Calculations on NiPt₃Zr₄Ge₄ (space group R3m, No. 160) with DFT-LDA (remark: doubtful: it includes the strain energy of another functional's geometry) yield a formation energy of -0.96 eV atom⁻¹.
With r²SCAN+rVV10, we obtain for InN (space group F-43m) a polycrystalline shear modulus in the Voigt-Reuss-Hill approximation of 53.17 GPa, an E_Hill of 141.8 GPa, a C11 of 178.9 GPa, a C12 of 124.1 GPa, a C44 of 82.68 GPa and a Voigt-Reuss-Hill Poisson ratio ν_VRH of 0.334.
With GGA-PBEsol, we obtain for MgPb₂H₆ (space group I4/mmm, No. 139) a volume per atom of 11.8 Å³/atom.
Calculations on ordered Ga₀.₅Al₀.₅As (space group P3m1, No. 156) (under biaxial strain of -2% in the (0001) plane) with SevenNet-0+D3(BJ) (machine-learned potential) yield a strain energy per atom of 7.697 meV atom⁻¹ and a half-trace of the in-plane stress tensor (compression negative) of -2.728 GPa.